DFT results

tetragonal PtFe₄ [I4/m, no. 87], (110) face, t_film = 9.2 Å
functional: HISS
calculated band-gap energy: 0.00 eV

hexagonal Ni₃Mn [P6₃/mmc, no. 194], (0001) face, t_film = 4.0 Å
functional: HISS
net magnetization: 1.83 μ_B/atom

monoclinic CsCOF₃ [P2₁/c, no. 14], N replacing O, substitution level 1/4
functional: LDA
net spin magnetization integrated over the cell: 1 μB
max. atomic spin moment ms: 0.371 μB

monoclinic SnMn₂Sr₂O₈ [C2/m, no. 12], (110) face, t_film = 15.5 Å
functional: r2SCAN+rVV10
max. atomic spin moment ms: 2.618 μB

orthorhombic ZnCaBaSb₂ [Cmc2₁, no. 36], Bi replacing Sb (8-fold site), substitution level 1/12
functional: r2SCAN
ΔE_sub: 0.45 eV

trigonal Bi₂UO₆ [P-3m1, no. 164], (11-20) face, t_film = 3.9 Å
functional: r2SCAN+D4
ionization energy: 6.35 eV

orthorhombic Al₄CuPdSc₂ [Amm2, no. 38], (010) face, t_film = 10.3 Å
functional: r2SCAN
electronic DOS in a window of about ±0.2 eV centered on the Fermi energy: 0.438 states/eV per atom

trigonal AlZnNi₄Zr₂ [P-3m1, no. 164], (11-20) face, t_film = 10.1 Å
functional: HSE06
work function: 4.22 eV

rhombohedral Ag₃Sc₂Mg₂ [R-3m, no. 166], (10-11) face, t_film = 8.1 Å
functional: r2SCAN+SOC
work function: 3.52 eV

Zr2S [P-3m1], (11-20) surface, 7.0 Å film
functional: HSE06
work function: 3.29 eV

Au₃Mn, (100) surface slab, slab thickness of about 8 Å
functional: r2SCAN
work function: 4.78 eV

Ga3Al2P5 [C2], (100) surface, 17.2 Å film
functional: HSE06
E_vac − E_CBM: 3.28 eV